First-principles data

Sn (space group I4₁/amd) by r2SCAN meta-GGA => N_5s(EF) of Sn in states/(eV·Sn atom) 0.084, N_5p(EF) of Sn in states/(eV·Sn atom) 0.47
Ni3Si (space group I4/mmm) by r2SCAN meta-GGA => N_3d(EF) of Ni in states/(eV·Ni atom) 0.53, N_3p(EF) of Si in states/(eV·Si atom) 0.21
CaNiPdP₂ (calcium nickel palladium phosphide) (space group I-4m2) by r2SCAN meta-GGA => N_3d(EF) of Ca in states/(eV·Ca atom) 0.22, N_3d(EF) of Ni in states/(eV·Ni atom) 0.71, N_4d(EF) of Pd in states/(eV·Pd atom) 0.29, N_3p(EF) of P in states/(eV·P atom) 0.31
Tm₃Ru₂Ge₃ (thulium ruthenium germanide) (space group Cmcm) by r2SCAN meta-GGA => N_5d(EF) of Tm in states/(eV·Tm atom) 0.36, N_4d(EF) of Ru in states/(eV·Ru atom) 0.47, N_4s(EF) of Ge in states/(eV·Ge atom) 0.017, N_4p(EF) of Ge in states/(eV·Ge atom) 0.17
Sc₂MnIr₅B₂ (scandium manganese iridium boride) (space group P4/mbm) by r2SCAN meta-GGA => N_3d(EF) of Sc in states/(eV·Sc atom) 0.21, N_3d(EF) of Mn in states/(eV·Mn atom) 0.28, N_5d(EF) of Ir in states/(eV·Ir atom) 0.31, N_2p(EF) of B in states/(eV·B atom) 0.10
intermetallic SrFe₂In₉ (space group P6/mmm) by r2SCAN meta-GGA => N_4d(EF) of Sr in states/(eV·Sr atom) 0.16, N_3d(EF) of Fe in states/(eV·Fe atom) 0.80, N_5s(EF) of In in states/(eV·In atom) 0.038, N_5p(EF) of In in states/(eV·In atom) 0.17
intermetallic La₅Ru₂Pt₂ (space group Cmce) by r2SCAN meta-GGA => N_5d(EF) of La in states/(eV·La atom) 0.65, N_4f(EF) of La in states/(eV·La atom) 0.066, N_4d(EF) of Ru in states/(eV·Ru atom) 0.45, N_5d(EF) of Pt in states/(eV·Pt atom) 0.11
Sc₂Mn₂Ge₂C (space group I4/mmm) by r2SCAN meta-GGA => N_3d(EF) of Sc in states/(eV·Sc atom) 0.59, N_3d(EF) of Mn in states/(eV·Mn atom) 0.51, N_4s(EF) of Ge in states/(eV·Ge atom) 0.014, N_4p(EF) of Ge in states/(eV·Ge atom) 0.27, N_2p(EF) of C in states/(eV·C atom) 0.15
intermetallic Sc₃Mg₂Rh (space group Cmmm) by r2SCAN meta-GGA => N_3d(EF) of Sc in states/(eV·Sc atom) 0.76, N_4d(EF) of Rh in states/(eV·Rh atom) 0.36
NiIrSi₂ (nickel iridium silicide) (space group Pmc2₁) by r2SCAN meta-GGA => N_3d(EF) of Ni in states/(eV·Ni atom) 0.35, N_5d(EF) of Ir in states/(eV·Ir atom) 0.38, N_3p(EF) of Si in states/(eV·Si atom) 0.17
intermetallic AmIrIn (space group P-62m) by r2SCAN meta-GGA => N_6d(EF) of Am in states/(eV·Am atom) 0.31, N_5f(EF) of Am in states/(eV·Am atom) 1.09, N_5d(EF) of Ir in states/(eV·Ir atom) 0.50, N_5s(EF) of In in states/(eV·In atom) 0.063, N_5p(EF) of In in states/(eV·In atom) 0.28
HfAgGe (hafnium silver germanide) (space group I4/mmm) by r2SCAN meta-GGA => N_5d(EF) of Hf in states/(eV·Hf atom) 0.44, N_4d(EF) of Ag in states/(eV·Ag atom) 0.045, N_4s(EF) of Ge in states/(eV·Ge atom) 0.010, N_4p(EF) of Ge in states/(eV·Ge atom) 0.13
Ni2Rh5Pt (space group I4/mmm) by r2SCAN meta-GGA => N_3d(EF) of Ni in states/(eV·Ni atom) 0.77, N_4d(EF) of Rh in states/(eV·Rh atom) 1.01, N_5d(EF) of Pt in states/(eV·Pt atom) 0.62
TiTa3Al2C2 (space group P3m1) by r2SCAN meta-GGA => N_3d(EF) of Ti in states/(eV·Ti atom) 0.77, N_5d(EF) of Ta in states/(eV·Ta atom) 0.47, N_3p(EF) of Al in states/(eV·Al atom) 0.12, N_2p(EF) of C in states/(eV·C atom) 0.061
intermetallic MnFe₅Pt₆ (space group Cmmm) by r2SCAN meta-GGA => N_3d(EF) of Mn in states/(eV·Mn atom) 0.20, N_3d(EF) of Fe in states/(eV·Fe atom) 0.65, N_5d(EF) of Pt in states/(eV·Pt atom) 0.25
intermetallic CaMg₁₃ (space group Fm-3c) by r2SCAN meta-GGA => N_3d(EF) of Ca in states/(eV·Ca atom) 0.60
Sc₆AsS₃ (space group P2₁/m) by r2SCAN meta-GGA => N_3d(EF) of Sc in states/(eV·Sc atom) 0.81, N_4s(EF) of As in states/(eV·As atom) 0.007, N_4p(EF) of As in states/(eV·As atom) 0.053, N_3p(EF) of S in states/(eV·S atom) 0.045
intermetallic YAuAl₃ (space group Pnma) by r2SCAN meta-GGA => N_4d(EF) of Y in states/(eV·Y atom) 0.64, N_5d(EF) of Au in states/(eV·Au atom) 0.050, N_3p(EF) of Al in states/(eV·Al atom) 0.16
VGe (vanadium germanide) (space group P2₁3) by r2SCAN meta-GGA => N_3d(EF) of V in states/(eV·V atom) 0.80, N_4s(EF) of Ge in states/(eV·Ge atom) 0.009, N_4p(EF) of Ge in states/(eV·Ge atom) 0.089
CaY5Se6 (space group C2/m) by r2SCAN meta-GGA => N_3d(EF) of Ca in states/(eV·Ca atom) 0.25, N_4d(EF) of Y in states/(eV·Y atom) 0.81, N_4p(EF) of Se in states/(eV·Se atom) 0.067
Cs₂KTe₃ (cesium potassium telluride) (space group Cmcm) by r²SCAN+rVV10 => N_5s(EF) of Te in states/(eV·Te atom) 0.007, N_5p(EF) of Te in states/(eV·Te atom) 0.60
La₈RuAg₂C (lanthanum ruthenium silver carbide) (space group P-1) by r2SCAN meta-GGA => N_5d(EF) of La in states/(eV·La atom) 0.97, N_4f(EF) of La in states/(eV·La atom) 0.081, N_4d(EF) of Ru in states/(eV·Ru atom) 0.22, N_4d(EF) of Ag in states/(eV·Ag atom) 0.064, N_2p(EF) of C in states/(eV·C atom) 0.20
LaRh₃C (lanthanum rhodium carbide) (space group Pm-3m) by r2SCAN meta-GGA => N_5d(EF) of La in states/(eV·La atom) 0.035, N_4f(EF) of La in states/(eV·La atom) 0.004, N_4d(EF) of Rh in states/(eV·Rh atom) 0.20, N_2p(EF) of C in states/(eV·C atom) 0.15
intermetallic MgCo₅Al₄ (space group P4/mmm) by r2SCAN meta-GGA => N_3d(EF) of Co in states/(eV·Co atom) 0.32, N_3p(EF) of Al in states/(eV·Al atom) 0.086